r2SCAN gives Ni₂ErP₂ (I4/mmm) a formation energy of -1.08 eV/atom.
r2SCAN gives GaCu₄Tb (Cmmm) a density ρ of 8.92 g/cm3, a formation energy with respect to competing phases of -9 meV/atom and a DOS at the Fermi level of 0.43 per eV per atom.